First-principles data

crystal	space group	theory	plasma frequency [eV]	root-mean-square Fermi velocity [×10⁵ m/s]	ρλ [×10⁻¹⁶ Ω m²]	min. plasma freq. [eV]	maximum plasma energy ħω_p [eV]	ρ × λ (best axis) [×10⁻¹⁶ Ω m²]
orthorhombic Al2Zr3Sc	Pnma	r2SCAN meta-GGA	2.06	2.23	29.8	1.33	2.87	18.6
orthorhombic AlZnAu	Fddd	r2SCAN meta-GGA	6.84	9.94	11.1	6.29	7.32	9.87
tetragonal AgIr4Sc5	P4/mmm	r2SCAN meta-GGA	3.65	5.80	23.5	3.49	3.73	22.8
orthorhombic In2Ru2La3	Pnma	r2SCAN meta-GGA	1.78	2.42	40.0	1.15	2.44	22.9
triclinic Pt7Ni4	P-1	r2SCAN meta-GGA	4.19	3.37	11.6	3.91	4.38	10.7
ScFe6Ga6	Immm	r2SCAN meta-GGA	3.11	3.60	21.7	2.49	3.97	15.9
monoclinic IrAg3Cl6F2	C2/m	r2SCAN meta-GGA	1.09	1.34	60.5	0.73	1.26	41.4
orthorhombic SnSrSb	Cmcm	r2SCAN+rVV10	3.42	4.87	24.8	2.66	4.34	19.4
orthorhombic Zn2AuHf	Cmcm	r2SCAN meta-GGA	4.12	5.36	17.0	3.24	4.95	12.2
orthorhombic Ga4NiNd	Cmcm	r2SCAN meta-GGA	4.60	6.56	16.6	3.48	5.25	13.1
monoclinic Ni3Co2Fe2	C2/m	r2SCAN meta-GGA	6.07	4.23	9.04	5.94	6.21	8.55
rhombohedral Mg2Ca5	R-3m	r2SCAN meta-GGA	3.37	4.31	20.4	3.15	3.76	18.1